HSE06+D3 predicts that a free-standing 2D crystal of InAlS2Se (space group Cmc21, No. 36) (1 monolayer) has a mean distance to the closest neighbouring atom of 2.332 angstrom, a separation of the outermost nuclei along the surface normal of 7.394 angstrom, a cell parameter a of 3.833 angstrom and a lattice constant b of 6.184 angstrom.